First-principles data

Crystal; Space group; System; Functional; Result
Zn5In4As4Te5; Imm2; -; r²SCAN+rVV10; heat of formation -0.4 eV/atom
tetragonal Ba₂Nb₂O₅N; I4/mmm; -; r2SCAN; "modulus of rigidity 112 GPa; Young's modulus 281 GPa"
trigonal SrLa₂O₄; P3m1; -; r²SCAN+rVV10; heat of formation -3.5 eV/atom
monoclinic CsSi₃BP₄; C2/m; (001) facet; band alignment in G0W0 (on r²SCAN's bands); "G0W0 ionization potential 2.33 eV; EA (G0W0, most stable surface) -0.04 eV"